{"compound": "Fe-Co-Al compound FeCoAl2", "space_group": "#123", "system": "P4/mmm configuration, 67% heteroatomic pairs", "method": "PBEsol+DMFT", "max. long-lived d moment (PM state) [μ_B]": 0.460, "maximum equal-time d-shell moment [μ_B]": 1.661, "quasiparticle mass renormalisation": 1.565}
{"compound": "NiSiP2", "space_group": "#160", "method": "PBEsol+DMFT", "max. long-lived d moment (PM state) [μ_B]": 0.074, "maximum equal-time d-shell moment [μ_B]": 1.016, "quasiparticle mass renormalisation": 1.203}